Compound, Space group, Case, Theory, Calculated highest occupied to lowest unoccupied eigenvalue gap [eV]
tetragonal Zr3Si5C8, P-4, "Al on the Si site (AlSi) (site 4 of 4), site fraction 1/10", LDA, 0.000